Computed values

amorphous InGaZnO4, O atom (neighbours Ga at 1.90 Å (which has 4 O), Ga at 1.90 Å (4 O), Zn at 2.09 Å (4 O), Zn at 2.20 Å (5 O); 2.72 Å from the defect) at an O vacancy (charge +2; the missing O was bonded to 1 Ga and 3 Zn; nearest metals Zn at 2.1 Å, Zn at 2.6 Å, Zn at 2.7 Å, Ga at 2.9 Å and In at 3.5 Å), 1 eV broadening, energy scale calibrated to ZnO's measured peak
functional: LAK with a full core hole on r²SCAN geometries
remark: such values missed their lab check; a learned potential made the glass
E_onset (O K-edge, σ = 0.25 Mb): 531.68 eV
centroid energy of the O K-edge absorption spectrum between 528 and 548 eV: 538.87 eV
location of the 1st of 4 maxima in the O K-edge absorption cross-section: 535.3 eV
E_peak (O K-edge XAS, 2nd of 4 peaks): 538.4 eV
energy of the 3rd of 4 peaks in the O K-edge XAS spectrum: 540.8 eV
4th peak energy in O K-XANES (of 4 peaks): 543.0 eV

amorphous In-Zn-O with In:Zn = 1:3, O atom (neighbours Zn at 1.90 Å (which has 4 O), In at 2.12 Å (5 O), Zn at 2.17 Å (5 O), In at 2.18 Å (6 O)), defect-free, quenched sample 3, 1 eV broadening, energy scale calibrated to ZnO's measured peak
functional: r²SCAN with half a core hole
remark: such values missed their lab check; a learned potential made the glass
E_onset (O K-edge, σ = 0.25 Mb): 531.62 eV
centroid energy of the O K-edge absorption spectrum between 528 and 548 eV: 538.63 eV
location of the 1st of 4 maxima in the O K-edge absorption cross-section: 534.1 eV
E_peak (O K-edge XAS, 2nd of 4 peaks): 538.4 eV
energy of the 3rd of 4 peaks in the O K-edge XAS spectrum: 541.7 eV
4th peak energy in O K-XANES (of 4 peaks): 547.5 eV

amorphous InGaZnO_x (In/Ga/Zn molar ratio 3/1/2), mean spectrum of 8 random O atoms, defect-free, quenched sample 2, 1 eV broadening, energy scale calibrated to ZnO's measured peak
functional: LAK with a full core hole on r²SCAN geometries
remark: such values missed their lab check; a learned potential made the glass
E_onset (O K-edge, σ = 0.25 Mb): 531.89 eV
centroid energy of the O K-edge absorption spectrum between 528 and 548 eV: 538.42 eV
location of the 1st of 2 maxima in the O K-edge absorption cross-section: 534.2 eV
E_peak (O K-edge XAS, 2nd of 2 peaks): 536.9 eV

amorphous InGaZnO_x (In/Ga/Zn molar ratio 5/1/6), O atom (neighbours Zn at 1.92 Å (which has 4 O), In at 2.15 Å (5 O), In at 2.25 Å (6 O), In at 2.33 Å (6 O)), defect-free, quenched sample 4, 1 eV broadening, energy scale calibrated to ZnO's measured peak
functional: LAK with a full core hole on r²SCAN geometries
remark: such values missed their lab check; a learned potential made the glass
E_onset (O K-edge, σ = 0.25 Mb): 531.65 eV
centroid energy of the O K-edge absorption spectrum between 528 and 548 eV: 538.22 eV
location of the 1st of 3 maxima in the O K-edge absorption cross-section: 533.3 eV
E_peak (O K-edge XAS, 2nd of 3 peaks): 539.1 eV
energy of the 3rd of 3 peaks in the O K-edge XAS spectrum: 545.0 eV

amorphous InGaZnO_x (In/Ga/Zn molar ratio 1/3/2), O atom (neighbours Ga at 1.88 Å (which has 4 O), Ga at 1.90 Å (4 O), Ga at 1.99 Å (5 O); 3.3 Å from the defect) at an O vacancy (charge +2; the missing O was bonded to 1 In, 1 Ga and 1 Zn; nearest metals Zn at 2.4 Å, In at 2.5 Å, Ga at 2.8 Å, Zn at 3.1 Å and Zn at 3.3 Å), 1 eV broadening, energy scale calibrated to ZnO's measured peak
functional: r²SCAN with a full core hole
remark: such values missed their lab check; a learned potential made the glass
E_onset (O K-edge, σ = 0.25 Mb): 532.53 eV
centroid energy of the O K-edge absorption spectrum between 528 and 548 eV: 538.69 eV
location of the 1st of 3 maxima in the O K-edge absorption cross-section: 534.6 eV
E_peak (O K-edge XAS, 2nd of 3 peaks): 540.3 eV
energy of the 3rd of 3 peaks in the O K-edge XAS spectrum: 542.5 eV

amorphous In-Ga-Zn oxide (In:Ga:Zn = 4:1:1), O atom (neighbours Zn at 1.97 Å (which has 4 O), Zn at 2.08 Å (5 O), In at 2.12 Å (5 O), In at 2.21 Å (6 O)), defect-free, quenched sample 4, 1 eV broadening, energy scale calibrated to ZnO's measured peak
functional: r²SCAN with a full core hole
remark: such values missed their lab check; a learned potential made the glass
E_onset (O K-edge, σ = 0.25 Mb): 531.93 eV
centroid energy of the O K-edge absorption spectrum between 528 and 548 eV: 538.16 eV
location of the 1st of 2 maxima in the O K-edge absorption cross-section: 533.9 eV
E_peak (O K-edge XAS, 2nd of 2 peaks): 538.1 eV

non-crystalline In₂O₃, O atom (neighbours In at 2.07 Å (which has 6 O), In at 2.24 Å (6 O), In at 2.25 Å (6 O), In at 2.28 Å (6 O)), defect-free, quenched sample 4, 1 eV broadening, energy scale calibrated to ZnO's measured peak
functional: LAK with a full core hole on r²SCAN geometries
remark: such values missed their lab check; a learned potential made the glass
E_onset (O K-edge, σ = 0.25 Mb): 531.24 eV
centroid energy of the O K-edge absorption spectrum between 528 and 548 eV: 538.22 eV
location of the 1st of 3 maxima in the O K-edge absorption cross-section: 533.5 eV
E_peak (O K-edge XAS, 2nd of 3 peaks): 537.7 eV
energy of the 3rd of 3 peaks in the O K-edge XAS spectrum: 545.0 eV

amorphous In-Ga-O with In:Ga = 3:1, O atom (neighbours Ga at 1.94 Å (which has 6 O), In at 2.06 Å (6 O), In at 2.12 Å (6 O)), defect-free, quenched sample 4, 1 eV broadening, energy scale calibrated to ZnO's measured peak
functional: r²SCAN with a full core hole
remark: such values missed their lab check; a learned potential made the glass
E_onset (O K-edge, σ = 0.25 Mb): 531.49 eV
centroid energy of the O K-edge absorption spectrum between 528 and 548 eV: 538.56 eV
location of the 1st of 5 maxima in the O K-edge absorption cross-section: 533.5 eV
E_peak (O K-edge XAS, 2nd of 5 peaks): 535.4 eV
energy of the 3rd of 5 peaks in the O K-edge XAS spectrum: 537.7 eV
4th peak energy in O K-XANES (of 5 peaks): 540.3 eV

amorphous In-Ga-Zn oxide (In:Ga:Zn = 2:1:1), O atom (of a hydroxyl; neighbours Zn at 2.01 Å (which has 4 O), In at 2.22 Å (6 O), In at 2.37 Å (7 O); H at 0.967 Å; 0.97 Å from the defect) at interstitial H (charge +1; as a hydroxyl; nearest metals Zn at 2.3 Å, In at 2.6 Å, In at 2.7 Å, In at 2.9 Å and In at 2.9 Å), 1 eV broadening, energy scale calibrated to ZnO's measured peak
functional: r²SCAN with a full core hole
remark: such values missed their lab check; a learned potential made the glass
E_onset (O K-edge, σ = 0.25 Mb): 533.29 eV
centroid energy of the O K-edge absorption spectrum between 528 and 548 eV: 539.33 eV
location of the 1st of 4 maxima in the O K-edge absorption cross-section: 535.2 eV
E_peak (O K-edge XAS, 2nd of 4 peaks): 539.9 eV
energy of the 3rd of 4 peaks in the O K-edge XAS spectrum: 541.9 eV
4th peak energy in O K-XANES (of 4 peaks): 546.1 eV

amorphous InGaZnO_x (In/Ga/Zn molar ratio 3/1/1), O atom (neighbours Ga at 1.98 Å (which has 5 O), Zn at 1.99 Å (4 O), In at 2.08 Å (5 O), In at 2.20 Å (6 O)), defect-free, quenched sample 1, 1 eV broadening, energy scale calibrated to ZnO's measured peak
functional: r²SCAN with half a core hole
remark: such values missed their lab check; a learned potential made the glass
E_onset (O K-edge, σ = 0.25 Mb): 531.97 eV
centroid energy of the O K-edge absorption spectrum between 528 and 548 eV: 539.13 eV
location of the 1st of 3 maxima in the O K-edge absorption cross-section: 535.6 eV
E_peak (O K-edge XAS, 2nd of 3 peaks): 540.1 eV
energy of the 3rd of 3 peaks in the O K-edge XAS spectrum: 545.9 eV

amorphous InGaZnO_x (In/Ga/Zn molar ratio 1/3/6), O atom (neighbours Ga at 1.92 Å (which has 5 O), Zn at 1.96 Å (4 O), Zn at 1.97 Å (5 O), Zn at 2.09 Å (5 O)), defect-free, quenched sample 2, 1 eV broadening, energy scale calibrated to ZnO's measured peak
functional: LAK with a full core hole on r²SCAN geometries
remark: such values missed their lab check; a learned potential made the glass
E_onset (O K-edge, σ = 0.25 Mb): 531.89 eV
centroid energy of the O K-edge absorption spectrum between 528 and 548 eV: 538.81 eV
location of the 1st of 3 maxima in the O K-edge absorption cross-section: 536.5 eV
E_peak (O K-edge XAS, 2nd of 3 peaks): 542.3 eV
energy of the 3rd of 3 peaks in the O K-edge XAS spectrum: 546.5 eV

amorphous InGaZnO_x (In/Ga/Zn molar ratio 10/1/1), O atom (of a hydroxyl; neighbours In at 2.10 Å (which has 6 O), In at 2.20 Å (6 O), In at 2.27 Å (6 O); H at 1.037 Å; 1.04 Å from the defect) at interstitial H (charge +1; as a hydroxyl; nearest metals In at 2.5 Å, In at 2.6 Å, In at 2.8 Å, In at 2.9 Å and In at 2.9 Å), 1 eV broadening, energy scale calibrated to ZnO's measured peak
functional: r²SCAN with a full core hole
remark: such values missed their lab check; a learned potential made the glass; the structure isn't a minimum in HSE06; includes a lasting rearrangement of the glass
E_onset (O K-edge, σ = 0.25 Mb): 532.98 eV
centroid energy of the O K-edge absorption spectrum between 528 and 548 eV: 539.77 eV
location of the 1st of 2 maxima in the O K-edge absorption cross-section: 534.1 eV
E_peak (O K-edge XAS, 2nd of 2 peaks): 540.5 eV

amorphous InGaZnO_x (In/Ga/Zn molar ratio 1/1/2), O atom (neighbours Zn at 1.98 Å (which has 3 O), In at 2.08 Å (6 O), In at 2.16 Å (6 O); 3.37 Å from the defect) at an O vacancy (charge 0; the missing O was bonded to 1 In and 2 Zn; nearest metals In at 1.8 Å, Zn at 1.8 Å, Zn at 2.2 Å, Zn at 2.8 Å and In at 3.4 Å), 1 eV broadening, energy scale calibrated to ZnO's measured peak
functional: LAK with a full core hole on r²SCAN geometries
remark: such values missed their lab check; a learned potential made the glass
E_onset (O K-edge, σ = 0.25 Mb): 530.74 eV
centroid energy of the O K-edge absorption spectrum between 528 and 548 eV: 538.16 eV
location of the 1st of 3 maxima in the O K-edge absorption cross-section: 532.9 eV
E_peak (O K-edge XAS, 2nd of 3 peaks): 537.0 eV
energy of the 3rd of 3 peaks in the O K-edge XAS spectrum: 539.8 eV

non-crystalline Ga₂O₃, O atom (neighbours Ga at 1.93 Å (which has 4 O), Ga at 1.94 Å (4 O), Ga at 2.07 Å (5 O), Ga at 2.30 Å (5 O)), defect-free, quenched sample 1, 1 eV broadening, energy scale calibrated to ZnO's measured peak
functional: r²SCAN with a full core hole
remark: such values missed their lab check; a learned potential made the glass
E_onset (O K-edge, σ = 0.25 Mb): 533.05 eV
centroid energy of the O K-edge absorption spectrum between 528 and 548 eV: 538.32 eV
location of the 1st of 2 maxima in the O K-edge absorption cross-section: 534.5 eV
E_peak (O K-edge XAS, 2nd of 2 peaks): 538.9 eV

amorphous InGaZnO_x (In/Ga/Zn molar ratio 4/2/3), O atom (neighbours In at 2.16 Å (which has 5 O), In at 2.27 Å (5 O), In at 2.29 Å (6 O), In at 2.38 Å (6 O); 2.02 Å from the defect) at an O vacancy (charge +2; the missing O was bonded to 3 In and 1 Ga; nearest metals In at 2.0 Å, In at 2.4 Å, In at 2.7 Å, Ga at 2.9 Å and In at 3.2 Å), 1 eV broadening, energy scale calibrated to ZnO's measured peak
functional: r²SCAN with a full core hole
remark: such values missed their lab check; a learned potential made the glass
E_onset (O K-edge, σ = 0.25 Mb): 531.23 eV
centroid energy of the O K-edge absorption spectrum between 528 and 548 eV: 537.91 eV
location of the 1st of 2 maxima in the O K-edge absorption cross-section: 532.9 eV
E_peak (O K-edge XAS, 2nd of 2 peaks): 537.8 eV

amorphous InGaZnO_x (In/Ga/Zn molar ratio 1/2/1), O atom (neighbours Ga at 1.89 Å (which has 4 O), Ga at 1.89 Å (4 O), Ga at 1.98 Å (5 O)), defect-free, quenched sample 3, 1 eV broadening, energy scale calibrated to ZnO's measured peak
functional: r²SCAN with half a core hole
remark: such values missed their lab check; a learned potential made the glass
E_onset (O K-edge, σ = 0.25 Mb): 532.97 eV
centroid energy of the O K-edge absorption spectrum between 528 and 548 eV: 539.57 eV
location of the 1st of 3 maxima in the O K-edge absorption cross-section: 535.3 eV
E_peak (O K-edge XAS, 2nd of 3 peaks): 540.6 eV
energy of the 3rd of 3 peaks in the O K-edge XAS spectrum: 544.6 eV

amorphous InGaZnO_x (In/Ga/Zn molar ratio 2/1/2), O atom (neighbours Ga at 1.81 Å (which has 4 O), Ga at 1.88 Å (5 O), Zn at 1.93 Å (5 O)), defect-free, quenched sample 3, 1 eV broadening, energy scale calibrated to ZnO's measured peak
functional: r²SCAN with half a core hole
remark: such values missed their lab check; a learned potential made the glass
E_onset (O K-edge, σ = 0.25 Mb): 532.87 eV
centroid energy of the O K-edge absorption spectrum between 528 and 548 eV: 539.65 eV
location of the 1st of 3 maxima in the O K-edge absorption cross-section: 534.6 eV
E_peak (O K-edge XAS, 2nd of 3 peaks): 540.8 eV
energy of the 3rd of 3 peaks in the O K-edge XAS spectrum: 542.7 eV